PBE0 run on LiScC (F-43m), +2% uniaxial strain along [111] finished: computed energy band gap = 2.32 eV